First-principles data

formula  system  functional  reacting C-H distance at the transition state [Å]  reacting H-Ru distance at the transition state [Å]  reacting C-Ru distance at the transition state [Å]
clean Ru(0001)  reaction RuCp2 → C10H9Ru* + H* (by C-H scission; RuCp2 = bis(cyclopentadienyl)ruthenium) at a full inhibitor layer of acetic acid (bound by AcOH → C2H3O2* + ½ H2; 7.6 per nm²), less one molecule per cell,, 1.57 nm² periodic slab model  r2SCAN+rVV10  1.70  1.63  2.07